Simulation summary

IrPtRuV in Pmmm, #47 (on the lattice of VFeIrPt) was studied in PBEsol, where its mean distance to the nearest neighbour equals 2.633 Å and its mean distance from the Ru site to its 12 nearest neighbours equals 2.654 Å. AlCdNiZr in P6̄m2, #187 (on the lattice of ZrNiAuAl) was studied in r²SCAN, where its mean distance to the nearest neighbour equals 2.609 Å and its mean distance from the Cd site to its 11 nearest neighbours equals 2.786 Å. ordered CdSe₀.₅Te₀.₅ in R3m, #160 (+2% uniaxial strain along [0001], other dimensions held) was studied in r²SCAN, where its mean distance to the nearest neighbour equals 2.724 Å, its shortest distance from Se to its first shell of neighbours equals 2.679 Å and its longest distance from Se to its first shell of neighbours equals 2.724 Å. Within HSE06, Cd₂Se₃TeZn₂ in Pm, #6 (+4.5% shear strain between [001] and [010]) is found to have a mean distance to the nearest neighbour of 2.536 Å, a shortest distance from Zn to its first shell of neighbours of 2.466 Å and a longest distance from Zn to its first shell of neighbours of 2.689 Å.